Calculated properties

Task: estimate the r²SCAN result for CuCa2SrF8 (space group P-1, triclinic).
Answer: pressure derivative of the band gap -42.3 meV/GPa, calculated dE_g/d ln V 2.54 eV, calculated hydrostatic deformation potential of the lowest direct gap (dE/d ln V) 2.55 eV, logarithmic volume derivative of the magnetic moment 0.08 and modulus of hydrostatic compression 60.0 GPa

Task: estimate the r²SCAN result for GaCuPtMn (space group F-43m, cubic).
Answer: Ga 4s orbital occupancy per atom 1.3, gallium 4s band centre (filled states only, Fermi level at zero) -7.64 eV, Ga 4p orbital occupancy per atom 2.7 and gallium 4p band centre (filled states only, Fermi level at zero) -4.10 eV

Task: estimate the r²SCAN result for ScY4La (space group C2/m, monoclinic).
Answer: volume per atom 32.8 Å^3/atom

Q: What does r²SCAN give for Fe2TaSc (space group P4/mmm, tetragonal)?
A: The Re(ε) at 633 nm is 6.2 and the dielectric loss factor ε″ at 633 nm wavelength is 24.